Simulation summary

With PET-MAD-S 1.6 (machine-learned potential), we obtain for TiIrRhAl (I-4m2) (remark: without LO-TO splitting) an ω_max(Γ) of 324 cm⁻¹.
With WC, we obtain for TiGa2 (Cmmm) (+1.2% uniaxial strain along [010]) an electronic density of states near the Fermi level (within about 0.2 eV) of 0.426 states/eV per atom.
Calculations on Be2Zn5S7 (R3m) ((0001) biaxial strain, ε = +3%) with evGW0@r2SCAN yield a computed Eg of 4.05 eV.
With vdW-DF-cx, we obtain for MgZn5S4Te2 (R3) a ΔHf of -0.83 eV atom⁻¹.
With r²SCAN, we obtain for BaAgAlF6 (P312) a ΔHf of -3.39 eV atom⁻¹.
With PET-OMat-S+D3(BJ) (machine-learned potential), we obtain for In3GaTe4 (P3m1) a ΔHf of -0.28 eV atom⁻¹.
Calculations on Nb6MnAl (Pm-3) with PET-OMat-S (machine-learned potential) yield a ΔHf of -0.08 eV atom⁻¹.
With PET-OMat-S (machine-learned potential), we obtain for Mg3Zn3Se5Te (P3m1) a bulk elastic modulus of 47 GPa.